Simulation summary

formula, space group, theory, remark, net spin moment [μ_B/atom], measured
CoMn2O4, I41/amd, r²SCAN, -, 0.71, CoMn2O4 (spinel): saturation moment per atom 0.014 μB (4 K)
I2Te2Th, "C2/m, #12", rev-vdW-DF2, -, 0.00, -
In2O6SnZn, "R3, #146", HSE06, -, 0.00, -
AgAsSb2, "P4mm, #99", r2SCAN+rVV10, -, 0.00, -
Be2PSb3Si2, "C2, #5", r²SCAN, -, 0.00, -
As2Ca2Cd, "Cmc21, #36", r²SCAN, -, 0.00, -
CCoTh2, "Cmcm, #63", r²SCAN, -, 0.00, -
M'-type lutetium tantalate, -, r2SCAN+U, -, 0.00, -
ZrAuGa, P-6m2, r2SCAN+rVV10, -, 0.00, -
CsCuLa2Se4, "Cmcm, #63", r²SCAN, -, 0.00, -
SSe2Zn3, "Cc, #9", r²SCAN, -, 0.00, -
barium triselenide, "P-421m, #113", vdW-DF-cx, -, 0.00, -
HfSiTe3, Pnma, r2SCAN+rVV10, -, 0.00, -
Al4Co5Si, "P4/mmm, #123", r²SCAN, the magnetic order is undecided, 0.17, -
CoLa3Zn, "P21/m, #11", r²SCAN, the magnetic order is undecided, 0.14, -
HgK3O, "P21/m, #11", r²SCAN, -, 0.00, -